Calculated properties

compound & symmetry & case & functional & remark & result \\
\hline
orthorhombic HoCuS$_2$ & Pnma & $\mathrm{Ho_{i}}$ defect & r²SCAN with HSE06 band edges & 4f levels left out & triple donor level (+2/+3) above E$_v$ 1.66 eV; triple donor level (+2/+3) below E$_c$ 0.97 eV; double donor level (+1/+2) above E$_v$ 2.15 eV; double donor level (+1/+2) below E$_c$ 0.47 eV; donor level (0/+1) above E$_v$ 2.37 eV; donor level (0/+1) below E$_c$ 0.26 eV \\
Sr2Zr7O16 & R-3 & interstitial Zr & HSE06 & - & transition level (+3/+4) above E$_v$ 3.60 eV; transition level (+3/+4) below E$_c$ 2.07 eV; triple donor level (+2/+3) above E$_v$ 3.67 eV; triple donor level (+2/+3) below E$_c$ 2.00 eV; double donor level (+1/+2) above E$_v$ 4.30 eV; double donor level (+1/+2) below E$_c$ 1.37 eV \\